According to rev-vdW-DF2, SiHOC(CH3)(CHC(CH3)(O)) on the Co/Si termination of CoSi2(110) has a closest C(ads)–Co(surf) contact of 2.09 Å, a closest O(ads)–Si(surf) contact of 1.72 Å, a closest C(ads)–Si(surf) contact of 1.94 Å, a closest Si(ads)–Co(surf) contact of 2.18 Å, a minimum Si-Si bond length between adsorbate and surface of 2.40 Å and a r_max(C–C), adsorbate-internal bonds of 1.51 Å.
According to rev-vdW-DF2, Hacac(ads) on Co(0001) (Hacac: acetylacetone (enol)) has a closest C(ads)–Co(surf) contact of 1.99 Å, a closest O(ads)–Co(surf) contact of 2.03 Å, a r_max(C–C), adsorbate-internal bonds of 1.51 Å and a longest carbon-oxygen bond length in the adsorbate of 1.42 Å.